DFT results

When an adsorbed Ru monomer on compressively strained Pt(111) (3%, biaxial) is calculated with transition-state theory on r2SCAN+rVV10 (remark: not checked against measurements; only a scale, as the barrier is under 3 kT), the rate per path of hopping in the easiest direction (400 °C) is 2.2e+11 s⁻¹.